Formula, Case, Functional, Remark, Result
m-ZrO2, "vanadium-for-Zr substitution, in its lowest form at each charge", DFT-r2SCAN, not checked against measurements, "(0/+1) CTL above the VBM 1.52 eV; pressure coefficient of the (+1/0) charge transition level with respect to the valence band edge -15 meV/GPa; d(E_C − E_T)/dp, +1/0 level 15 meV/GPa"
amorphous In-Ga-O with In:Ga = 2:1, "Ga atom (bonded to 4 O; 3.74 Å from the defect) at an O vacancy (charge +2; the missing O was bonded to 3 In; nearest metals In at 1.8 Å, In at 2.1 Å, In at 2.5 Å, In at 3.3 Å and Ga at 3.3 Å)", DFT-r2SCAN, such values missed their lab check; a learned potential made the glass; includes a lasting rearrangement of the glass, quadrupole interaction constant C_Q of the ⁷¹Ga nucleus -7.7 MHz; electric-field-gradient (EFG) asymmetry η 0.87
amorphous In-Ga-Zn-O (In:Ga:Zn = 1:1:2), "In atom (neighbours O at 2.14, 2.16, 2.19, 2.24 and 2.46 Å; H at 1.87 Å; nearest metal Zn at 2.97 Å; 1.87 Å from the defect) at an O vacancy holding one H (charge 0; as H on metal; the missing O was bonded to 3 In and 1 Zn; nearest metals Zn at 1.9 Å, In at 2.0 Å, In at 2.3 Å, In at 2.6 Å and Zn at 3.7 Å)", DFT-r2SCAN, a learned potential made the glass; it may ionize in a larger cell; this form is never the stable one in HSE06, local s spin magnetization inside the PAW sphere 0.033 electrons; p-electron spin moment of the atom within its PAW sphere 0.027 electrons; atomic d spin population ρ_d within the PAW radius 0.006 electrons
bare a-Al2O3 surface, "surface Al atom (bonded to 3 O, and to Br of the adsorbate; 0.1 Å below the adsorbate-free surface's top heavy atom) beside reacted HBr (split into Br (on Al) and H (on O)), coverage 0.90 per nm²", r2SCAN on r2SCAN+rVV10 geometries, "one small patch, and a learned potential made the glass; other products may be lower", "ground-state Bader charge of Al 2.44 e; Bader charge on Al in the core-hole state, including the charge of the hole 2.77 e"